Computed values

| Compound | Symmetry | Case | Method | Mean isomer shift δ with respect to CaSnO3 or SnO2 [mm/s] |
|---|---|---|---|---|
| LaNbNi2Sn2 | #31 | 119Sn Mössbauer resonance | DFT (r2SCAN) | 1.68 |
| BiSn4Te2Se | #10 | 119Sn Mössbauer resonance | r2SCAN+rVV10 | 3.22 |